orthorhombic Ti2CdN (Cmcm) was studied in GGA-PBEsol, where its density of states within about 0.2 eV of the Fermi energy equals 0.692 states/eV per atom, its Hill shear modulus equals 64.37 GPa, its Hill-averaged Young's modulus equals 167.7 GPa, its ν (Hill average) equals 0.303, its isotropic aggregate VP equals 5.828 km s⁻¹ and its S-wave velocity of the polycrystalline material equals 3.099 km s⁻¹. tetragonal LaScCu2O2Te2 (P4mm) (on the lattice of YScCu2O2Te2) was studied in AM05+U, where its theoretical direct band gap equals 0.919 eV. orthorhombic Re2FeSn3 (Cmmm) was studied in optB86b-vdW+SOC, where its magnetization M equals 0.38 μB per atom. Within B1WC, orthorhombic Bi2O2S (Pnnm) (at 12 GPa) is found to have a theoretical band gap of 1.54 eV. Within HSEsol, Ba2Ag2S3O (Fmmm) is found to have a density of states within about 0.4 eV of the Fermi energy of 0.208 states/eV per atom and a highest zone-center phonon frequency of the computed cell of 385.5 cm^-1. tetragonal MgRhCu2 (P4/mmm) was studied in r²SCAN, where its density of states within about 0.2 eV of the Fermi energy equals 0.514 states/eV per atom, its avg. Fermi velocity vF equals 4.727 10⁵ m/s, its Drude ħω_p (rms average over x, y and z) equals 5.590 eV, its ab-plane unscreened plasma frequency equals 5.690 eV, its c-axis Drude plasma frequency equals 5.385 eV and its (ρλ)_avg over directions equals 9.336 10⁻¹⁶ Ω m². Within r2SCAN+rVV10, 2H-WTe2 (P63/mmc) (+2% uniaxial strain along [0001]) (remark: without LO-TO splitting) is found to have a highest phonon wavenumber at q = 0 (without LO–TO splitting) of 245 cm^-1. cubic V2MoCr (Fm-3m) (+1.5% uniaxial strain along [110], other dimensions held) was studied in r²SCAN, where its frequency of the lowest Γ-point optical mode (negative values denote imaginary frequencies) equals 232.9 cm^-1.